Calculated properties

PBEsol+U+SOC run on NiV2O6 (C2/m) finished: calculated energy band gap = 2.42 eV
rVV10 run on monoclinic Nb₃TiS₈ (C2/m) finished: bulk elastic modulus = 47 GPa
SevenNet-l3i5 (machine-learned potential) run on rhombohedral Ga₇P₆Sb (R3m) finished: volume = 22.0 Å³/atom
optB88-vdW run on trigonal Ga₅InSb₃As₃ (P3m1) finished: volume = 28.4 Å³/atom
rVV10 run on triclinic AlSeH (P1) finished: volume = 21.6 Å³/atom
HSE06 run on tetragonal Ir₃Ti₂Mg (P4/mmm) finished: calculated energy band gap = 0.00 eV
PBEsol run on monoclinic ordered AlP₀.₂₅As₀.₇₅ (Pm) (remark: without LO-TO splitting) finished: top zone-centre optical mode = 407 cm-1
LDA run on 2H-niobium diselenide (P6₃/mmc), +4.5% (0001) biaxial strain (remark: without LO-TO splitting) finished: top zone-centre optical mode = 267 cm-1
GFN1-xTB (tight binding) run on TiPd7 (I4/mmm), +2.4% biaxial strain in the (100) plane finished: volume = 15.6 Å³/atom
PBEsol run on tetragonal MgGeN₂ (magnesium germanium nitride) (I4̄2d) finished: bulk elastic modulus = 156 GPa
PBEsol run on trigonal Mn₂LaO₆ (P3̄1m) finished: volume = 11.9 Å³/atom
r²SCAN run on In4AsPSb2 (I-4), +2% uniaxial strain along [001], other dimensions held finished: energy relative to the unstrained structure = 2.855 meV per atom, axial stress under uniaxial loading (tensile positive) = 1.468 GPa